| compound | symmetry | system | method | remark | result |
|---|---|---|---|---|---|
| V4CoSe8 | C2/m | - | HISS | - | net magnetic moment 0.5 μB per atom |
| TeSe | P63mc | - | RPA@r2SCAN | doubtful: it includes the strain energy of another functional's geometry | formation energy 0.5 eV per atom |
| Bi₂NiMn₆ | P6̄2m, #189 | -3% (101̄0) biaxial strain | r²SCAN | - | lattice constant c 3.337 Å; density 8.167 g/cm³; mean distance to the nearest neighbour 2.574 Å; shortest distance from Mn to its first shell of neighbours 2.445 Å; longest distance from Mn to its first shell of neighbours 2.560 Å; strain normal to the (10-10) plane 3.613 % |
| Hf₂TiZr₃Ge₄ | Amm2, #38 | - | HISS+SOC | - | theoretical band gap 0.0 eV |
| Fe6SiC2F6 | P-31m | - | r2SCAN+rVV10 | - | density of states within about 0.4 eV of the Fermi level 0.451 states/eV per atom; spin polarisation near the Fermi level -38.76 %; largest spin moment on one atom 3.247 μB |
| BiAgCa₂S₄ | P2/m, #10 | - | PET-MAD-S 1.6 (machine-learned potential) | - | volume 23 Å³ per atom |
| Al₂ZnB₆ | P6/mmm, #191 | lattice fixed to that of MgAl₂B₆ | SCAN | - | density of states within about 0.2 eV of the Fermi level 0.098 states/eV per atom |
| CdFe2O4 | Imma | - | MS1 | - | net magnetic moment 0.0 μB per atom |
| ZnPb₃Te₄ | R3̄m, #166 | - | GGA-PBEsol | without LO-TO splitting | highest zone-center phonon frequency 123 cm⁻¹ |
| BiK₅O₅ | C2/m, #12 | - | GGA-PBEsol | - | volume 19 Å³ per atom |
| Ag₇Co | Fm3̄m, #225 | lattice fixed to that of CoPd₇ | HSE12 | - | theoretical band gap 0.0 eV |
| TiGeO₄ | Cm, #8 | - | HSE | - | theoretical band gap 4.2 eV |
| Be2HgZn2Se5 | R3m | -1.5% uniaxial strain along [11-20] | GGA-PBEsol | - | hole mass (harmonic mean over directions) 0.340 m_e; energy relative to the unstrained cell 1.187 meV/atom; uniaxial stress, positive in tension -1.149 GPa |
| carbon dioxide | Pbcn, #60 | at p = 2 GPa | HSE06+D3 | - | theoretical band gap 8.5 eV |
| MgSe₂ | Pnnm, #58 | - | WC | - | volume 23 Å³ per atom |
| Hf2Nb2WC5 | R3m | -0.8% biaxial strain in the (0001) plane | GGA-PBEsol | - | theoretical band gap 0.0 eV |